Computed values

At the r2SCAN ΔSCF on r2SCAN+rVV10 geometries level, a surface Al atom (bonded to H and 9 Al; 0.2 Å above the adsorbate-free surface's top heavy atom) beside the adsorbed product of the step NH3 → NH2* + H* (NH3 dissociates at a bond to H) on bare Al(111) (coverage 0.91 per nm²) (remark: its lab check passed, but had no case like this; the product may have lower forms) shows an EB(Al 2p3/2) (EF = 0, calibrated to one experimental line) of 72.43 eV, a XPS chemical shift of Al 2p3/2 from the substrate component of -0.22 eV, an initial-state part of BE(Al 2p3/2) − BE(substrate Al 2p3/2) of -0.32 eV and a final-state contribution to the Al 2p3/2 core-level shift relative to the substrate peak of 0.10 eV.